Simulation summary

When TlCuMnCl6 in C2, monoclinic is calculated with r2SCAN+U+rVV10, the hole mass (at 17° from [10−1]) is 0.60 m_e, the hole mass (along b) is 1.3 m_e and the hole mass (at 18° from [101]) is 6.2 m_e.
When FeH2Br5 in P2_1/m, monoclinic is calculated with r2SCAN+U+rVV10, the hole mass (at 17° from a) is 1.4 m_e, the hole mass (along b) is 5.5 m_e and the hole mass (at 17° from the normal to the ab plane) is 7.0 m_e.
When Na3Sc2NpSe6 in C2/m, monoclinic is calculated with r2SCAN, the hole mass (at 3° from a) is 3.6 m_e, the hole mass (along b) is 7.1 m_e and the hole mass (at 3° from the normal to the ab plane) is 23 m_e.
When C2H12F6N2Si in C2/c, monoclinic is calculated with r2SCAN+rVV10, the hole mass (along b) is 37 m_e and the hole mass (at 17° from [10−1]) is 40 m_e.
We ran r2SCAN on Cs3Zn2PaO6 in P-3m1, trigonal and found that its hole mass (in the ab plane) is 1.5 m_e and its hole mass (along c) is 7.2 m_e.
We ran r2SCAN+U on CaTi4O8 in C2/m and found that its hole mass (along b) is 1.7 m_e, its hole mass (at 2° from [10−1]) is 2.6 m_e and its hole mass (at 20° from the normal to the ab plane) is 8.7 m_e.
When LiCrHfS4 in Imma, orthorhombic is calculated with r2SCAN, the hole mass (along a) is 1.8 m_e, the hole mass (along c) is 2.4 m_e and the hole mass (along b) is 2.4 m_e.
When K2VBr4F2 in I4/mmm, tetragonal is calculated with r2SCAN+U+rVV10, the hole mass (in the ab plane) is 0.76 m_e and the hole mass (along c) is 8.9 m_e.
We ran r2SCAN+U+rVV10 on Na2TlTiBr6 in P1, triclinic and found that its hole mass (at 23° from the normal to the bc plane) is 1.8 m_e, its hole mass (at 11° from [1−1−1]) is 2.8 m_e and its hole mass (at 20° from [01−1]) is 11 m_e.
When Ag2BeSiO4 in Pca2_1, orthorhombic is calculated with r2SCAN, the hole mass (along c) is 2.5 m_e, the hole mass (along a) is 3.2 m_e and the hole mass (along b) is 3.7 m_e.
We ran r2SCAN+U+rVV10 on TlMnBr3 in Pnma and found that its hole mass (along b) is 0.93 m_e, its hole mass (along a) is 2.1 m_e and its hole mass (along c) is 2.7 m_e.
We ran r2SCAN+rVV10 on C5H10N3O4P in P-1, triclinic and found that its hole mass (along b) is 4.5 m_e.